DFT results

Q: What does PBEsol on HSE06 bands with spin–orbit coupling give for hole transport in cubic ZnSe?
A: The multivalley density of states effective mass (300 K) is 0.99 m₀, the effective DOS at 300 K is 2.5 ×10¹⁹ per cm³, the modelled thermoelectric power at 1 × 10¹⁸ carriers/cm³ and 300 K is 450 μV/K, the modeled maximum power factor at 300 K is 9.8 μW/(cm K²), the high-frequency relative permittivity is 6.20 and the total dielectric constant (electronic + ionic) is 9.3.

Task: estimate the PBEsol on HSE06 bands result for electrons in Mg2GeO4 (space group Fd-3m).
Answer: multivalley density of states effective mass (300 K) 0.35 m₀, effective DOS at 300 K 0.51 ×10¹⁹ per cm³, modelled thermoelectric power at 1 × 10¹⁸ carriers/cm³ and 300 K -300 μV/K, modeled maximum power factor at 300 K 6.0 μW/(cm K²), high-frequency relative permittivity 3.10 and total dielectric constant (electronic + ionic) 8.2

Q: What does PBEsol on HSE06 bands with spin–orbit coupling give for holes in wurtzite ZnS (space group P63mc)?
A: The multivalley density of states effective mass (300 K) is 1.1 m₀, the effective DOS at 300 K is 3.0 ×10¹⁹ per cm³, the modelled thermoelectric power at 1 × 10¹⁸ carriers/cm³ and 300 K is 490 μV/K, the modeled maximum power factor at 300 K is 8.3 μW/(cm K²), the high-frequency relative permittivity is 5.20 and the total dielectric constant (electronic + ionic) is 8.3.

Q: What does PBEsol on HSE06 bands give for electron transport in chalcopyrite CuAlS2 (space group I-42d)?
A: The multivalley density of states effective mass (300 K) is 0.56 m₀, the effective DOS at 300 K is 1.0 ×10¹⁹ per cm³, the modelled thermoelectric power at 1 × 10¹⁸ carriers/cm³ and 300 K is -370 μV/K, the modeled maximum power factor at 300 K is 16 μW/(cm K²), the high-frequency relative permittivity is 5.60 and the total dielectric constant (electronic + ionic) is 7.5.

Q: What does PBEsol on HSE06 bands with spin–orbit coupling give for electron transport in ordered In0.25Al0.75Sb (space group P-43m)?
A: The multivalley density of states effective mass (300 K) is 0.31 m₀, the effective DOS at 300 K is 0.44 ×10¹⁹ per cm³, the modelled thermoelectric power at 1 × 10¹⁸ carriers/cm³ and 300 K is -320 μV/K, the modeled maximum power factor at 300 K is 18 μW/(cm K²), the high-frequency relative permittivity is 11.1 and the total dielectric constant (electronic + ionic) is 12.6.

Q: What does PBEsol on HSE06 bands give for electron transport in beryllium telluride (BeTe) (space group F-43m) (remark: The power factor isn't converged with the carriers' mesh of wavevectors)?
A: The multivalley density of states effective mass (300 K) is 0.99 m₀, the effective DOS at 300 K is 2.5 ×10¹⁹ per cm³, the modelled thermoelectric power at 1 × 10¹⁸ carriers/cm³ and 300 K is -440 μV/K, the modeled maximum power factor at 300 K is 42 μW/(cm K²), the high-frequency relative permittivity is 6.70 and the total dielectric constant (electronic + ionic) is 7.9.

Task: estimate the PBEsol on HSE06 bands result for electron transport in 2H-AgAlO2.
Answer: multivalley density of states effective mass (300 K) 0.65 m₀, effective DOS at 300 K 1.3 ×10¹⁹ per cm³, modelled thermoelectric power at 1 × 10¹⁸ carriers/cm³ and 300 K -390 μV/K, modeled maximum power factor at 300 K 7.4 μW/(cm K²), high-frequency relative permittivity 5.10 and total dielectric constant (electronic + ionic) 9.7

Q: What does PBEsol on HSE06 bands give for hole transport in rutile SnO2 (space group P4_2/mnm)?
A: The multivalley density of states effective mass (300 K) is 1.5 m₀, the effective DOS at 300 K is 4.5 ×10¹⁹ per cm³, the modelled thermoelectric power at 1 × 10¹⁸ carriers/cm³ and 300 K is 490 μV/K, the modeled maximum power factor at 300 K is 3.9 μW/(cm K²), the high-frequency relative permittivity is 4.00 and the total dielectric constant (electronic + ionic) is 11.9.

Task: estimate the PBEsol on HSE06 bands with spin–orbit coupling result for hole transport in ordered In0.5Ga0.5N (space group Pmc2_1).
Answer: multivalley density of states effective mass (300 K) 1.2 m₀, effective DOS at 300 K 3.5 ×10¹⁹ per cm³, modelled thermoelectric power at 1 × 10¹⁸ carriers/cm³ and 300 K 480 μV/K, modeled maximum power factor at 300 K 18 μW/(cm K²), high-frequency relative permittivity 6.20 and total dielectric constant (electronic + ionic) 11.4

Task: estimate the PBEsol on HSE06 bands result for electrons in ZnAl2O4 spinel (space group Fd-3m).
Answer: multivalley density of states effective mass (300 K) 0.37 m₀, effective DOS at 300 K 0.57 ×10¹⁹ per cm³, modelled thermoelectric power at 1 × 10¹⁸ carriers/cm³ and 300 K -320 μV/K, modeled maximum power factor at 300 K 7.1 μW/(cm K²), high-frequency relative permittivity 3.10 and total dielectric constant (electronic + ionic) 8.4

Task: estimate the PBEsol on HSE06 bands with spin–orbit coupling result for hole transport in berndtite (SnS2) (space group P-3m1).
Answer: multivalley density of states effective mass (300 K) 6.8 m₀, effective DOS at 300 K 44 ×10¹⁹ per cm³, modelled thermoelectric power at 1 × 10¹⁸ carriers/cm³ and 300 K 660 μV/K, modeled maximum power factor at 300 K 8.6 μW/(cm K²), high-frequency relative permittivity 6.70 and total dielectric constant (electronic + ionic) 13.7

Task: estimate the PBEsol on HSE06 bands with spin–orbit coupling result for hole transport in chalcopyrite AgAlS2 (remark: At their thermal speed the carriers would travel less than 0.5 nm between collisions, so transport in bands, which the calculation assumes, doesn't hold).
Answer: multivalley density of states effective mass (300 K) 6.0 m₀, effective DOS at 300 K 36 ×10¹⁹ per cm³, modelled thermoelectric power at 1 × 10¹⁸ carriers/cm³ and 300 K 680 μV/K, modeled maximum power factor at 300 K 9.8 μW/(cm K²), high-frequency relative permittivity 5.10 and total dielectric constant (electronic + ionic) 7.6

Task: estimate the PBEsol on HSE06 bands with spin–orbit coupling result for electron transport in CuBSeS (space group Cc).
Answer: multivalley density of states effective mass (300 K) 0.42 m₀, effective DOS at 300 K 0.68 ×10¹⁹ per cm³, modelled thermoelectric power at 1 × 10¹⁸ carriers/cm³ and 300 K -340 μV/K, modeled maximum power factor at 300 K 24 μW/(cm K²), high-frequency relative permittivity 7.90 and total dielectric constant (electronic + ionic) 9.0

Task: estimate the PBEsol on HSE06 bands with spin–orbit coupling result for electron transport in wurtzite ZnTe (space group P6_3mc).
Answer: multivalley density of states effective mass (300 K) 0.12 m₀, effective DOS at 300 K 0.11 ×10¹⁹ per cm³, modelled thermoelectric power at 1 × 10¹⁸ carriers/cm³ and 300 K -210 μV/K, modeled maximum power factor at 300 K 9.3 μW/(cm K²), high-frequency relative permittivity 7.50 and total dielectric constant (electronic + ionic) 9.8

Task: estimate the PBEsol on HSE06 bands with spin–orbit coupling result for electrons in wurtzite MgTe (space group P63mc).
Answer: multivalley density of states effective mass (300 K) 0.18 m₀, effective DOS at 300 K 0.20 ×10¹⁹ per cm³, modelled thermoelectric power at 1 × 10¹⁸ carriers/cm³ and 300 K -240 μV/K, modeled maximum power factor at 300 K 4.2 μW/(cm K²), high-frequency relative permittivity 5.00 and total dielectric constant (electronic + ionic) 7.4

Q: What does PBEsol on HSE06 bands give for electrons in CaF2 (space group Fm-3m)?
A: The multivalley density of states effective mass (300 K) is 0.55 m₀, the effective DOS at 300 K is 1.0 ×10¹⁹ per cm³, the modelled thermoelectric power at 1 × 10¹⁸ carriers/cm³ and 300 K is -360 μV/K, the modeled maximum power factor at 300 K is 1.5 μW/(cm K²), the high-frequency relative permittivity is 2.10 and the total dielectric constant (electronic + ionic) is 8.3.

Task: estimate the PBEsol on HSE06 bands with spin–orbit coupling result for hole transport in diamond (C).
Answer: multivalley density of states effective mass (300 K) 1.2 m₀, effective DOS at 300 K 3.1 ×10¹⁹ per cm³, modelled thermoelectric power at 1 × 10¹⁸ carriers/cm³ and 300 K 480 μV/K, modeled maximum power factor at 300 K 420 μW/(cm K²), high-frequency relative permittivity 5.30 and total dielectric constant (electronic + ionic) 5.3

Task: estimate the PBEsol on HSE06 bands with spin–orbit coupling result for holes in rock-salt MgSe (space group Fm-3m).
Answer: multivalley density of states effective mass (300 K) 1.5 m₀, effective DOS at 300 K 4.5 ×10¹⁹ per cm³, modelled thermoelectric power at 1 × 10¹⁸ carriers/cm³ and 300 K 500 μV/K, modeled maximum power factor at 300 K 5.5 μW/(cm K²), high-frequency relative permittivity 6.00 and total dielectric constant (electronic + ionic) 18.0

Task: estimate the PBEsol on HSE06 bands result for holes in zircon-type ScVO4 (space group I41/amd).
Answer: multivalley density of states effective mass (300 K) 4.1 m₀, effective DOS at 300 K 21 ×10¹⁹ per cm³, modelled thermoelectric power at 1 × 10¹⁸ carriers/cm³ and 300 K 620 μV/K, modeled maximum power factor at 300 K 3.5 μW/(cm K²), high-frequency relative permittivity 4.30 and total dielectric constant (electronic + ionic) 18.5

Task: estimate the PBEsol on HSE06 bands with spin–orbit coupling result for hole transport in ordered AlSb0.125As0.875 (space group F-43m).
Answer: multivalley density of states effective mass (300 K) 0.78 m₀, effective DOS at 300 K 1.7 ×10¹⁹ per cm³, modelled thermoelectric power at 1 × 10¹⁸ carriers/cm³ and 300 K 400 μV/K, modeled maximum power factor at 300 K 15 μW/(cm K²), high-frequency relative permittivity 8.70 and total dielectric constant (electronic + ionic) 10.6

Task: estimate the PBEsol on HSE06 bands result for electron transport in rock-salt MgS.
Answer: multivalley density of states effective mass (300 K) 0.73 m₀, effective DOS at 300 K 1.6 ×10¹⁹ per cm³, modelled thermoelectric power at 1 × 10¹⁸ carriers/cm³ and 300 K -400 μV/K, modeled maximum power factor at 300 K 11 μW/(cm K²), high-frequency relative permittivity 4.90 and total dielectric constant (electronic + ionic) 15.0

Task: estimate the PBEsol on HSE06 bands with spin–orbit coupling result for holes in 1T-ZrSe2 (space group P-3m1).
Answer: multivalley density of states effective mass (300 K) 0.62 m₀, effective DOS at 300 K 1.2 ×10¹⁹ per cm³, modelled thermoelectric power at 1 × 10¹⁸ carriers/cm³ and 300 K 430 μV/K, modeled maximum power factor at 300 K 9.3 μW/(cm K²), high-frequency relative permittivity 11.9 and total dielectric constant (electronic + ionic) 64.5

Q: What does PBEsol on HSE06 bands with spin–orbit coupling give for holes in Li2O (space group Fm-3m) (remark: The power factor isn't converged with the carriers' mesh of wavevectors)?
A: The multivalley density of states effective mass (300 K) is 5.2 m₀, the effective DOS at 300 K is 29 ×10¹⁹ per cm³, the modelled thermoelectric power at 1 × 10¹⁸ carriers/cm³ and 300 K is 670 μV/K, the modeled maximum power factor at 300 K is 24 μW/(cm K²), the high-frequency relative permittivity is 2.70 and the total dielectric constant (electronic + ionic) is 7.0.

Q: What does PBEsol on HSE06 bands give for electron transport in thortveitite (Sc2Si2O7) (space group C2/m)?
A: The multivalley density of states effective mass (300 K) is 1.9 m₀, the effective DOS at 300 K is 6.6 ×10¹⁹ per cm³, the modelled thermoelectric power at 1 × 10¹⁸ carriers/cm³ and 300 K is -520 μV/K, the modeled maximum power factor at 300 K is 4.0 μW/(cm K²), the high-frequency relative permittivity is 3.10 and the total dielectric constant (electronic + ionic) is 10.2.

Q: What does PBEsol on HSE06 bands give for electron transport in ordered ZnTe0.125Se0.875 (space group F-43m)?
A: The multivalley density of states effective mass (300 K) is 0.14 m₀, the effective DOS at 300 K is 0.13 ×10¹⁹ per cm³, the modelled thermoelectric power at 1 × 10¹⁸ carriers/cm³ and 300 K is -210 μV/K, the modeled maximum power factor at 300 K is 5.6 μW/(cm K²), the high-frequency relative permittivity is 6.40 and the total dielectric constant (electronic + ionic) is 9.5.

Q: What does PBEsol on HSE06 bands give for electron transport in β-Ga2O3 (space group C2/m) (remark: The power factor isn't converged with the carriers' mesh of wavevectors)?
A: The multivalley density of states effective mass (300 K) is 0.27 m₀, the effective DOS at 300 K is 0.36 ×10¹⁹ per cm³, the modelled thermoelectric power at 1 × 10¹⁸ carriers/cm³ and 300 K is -280 μV/K, the modeled maximum power factor at 300 K is 4.4 μW/(cm K²), the high-frequency relative permittivity is 3.60 and the total dielectric constant (electronic + ionic) is 11.4.